Simulation summary

## hydrogenated amorphous carbon with 36 atomic percent hydrogen (simulated as C96H54), one HF molecule, site of lowest insertion energy in one supercell, nearest atom of the unperturbed glass 2.38 Å from its center, tightest contact H–C 2.12 Å
r²SCAN+rVV10 results
remark: not checked against measurements; the glass is a bond-switching model
dissolution energy (referenced to the free gas, negative if favorable): -0.60 eV
ZPE term in the dissolution energy: 0.05 eV

## N1 Zr1 in Fm-3m, interstitial zinc atom
RPBE on r²SCAN geometries results
remark: not checked against measurements; it pushes an atom of N off its site
impurity formation energy of Zn with μ_Zn = E_bulk(Zn): 7.77 eV

## Al3 Sc1 in Pm-3m, cobalt at the aluminum position
r2SCAN meta-GGA results
remark: not checked against measurements
Co impurity formation energy, referenced to bulk Co and bulk Al: 0.31 eV

## Cu in Fm-3m, interstitial sulfur atom, most favorable position, S 6-fold coordinated by Cu, with respect to S in gaseous S2
r²SCAN+rVV10 on rescaled r²SCAN geometries results
remark: not checked against measurements
solution energy without ZPE correction: 2.09 eV
solution energy including r2SCAN zero-point energy: 2.13 eV

## Ni in Fm-3m, interstitial oxygen atom, ferromagnetic phase, O at its ground-state site, 6 Ni in its first shell, O2 gas as the oxygen source
RPBE results
remark: this method missed its lab check on heats of solution
solution energy without ZPE correction: 0.86 eV
ZPE-corrected solution energy: 0.89 eV

## Ni1 Si1 in Pnma, interstitial silver atom
PBEsol on r²SCAN geometries results
remark: not checked against measurements; it pushes an atom of Ni off its site
impurity formation energy of Ag with μ_Ag = E_bulk(Ag): 2.67 eV

## amorphous hydrogenated silicon carbide (a-SiC:H) containing 42 at.% hydrogen (Si40C44H60 model), one triplet O2 molecule, site of lowest insertion energy in one supercell, nearest atom of the unperturbed glass 2.45 Å from its center, tightest contact O–H 2.41 Å
rev-vdW-DF2 on r²SCAN+rVV10 geometries results
remark: not checked against measurements; the glass is a bond-switching model; the search can miss sites where the gas takes an electron or reacts
dissolution energy (referenced to the free gas, negative if favorable): -0.23 eV

## interstitially incorporated Al in amorphous Na2Si2O5, q = +3, E_F = E_g/2 above the VBM, average of the lowest-energy sites of all cells
HSE06 on r²SCAN geometries results
remark: not checked against measurements; a learned potential made the glass
solution energy (atomic Al reference): -7.75 eV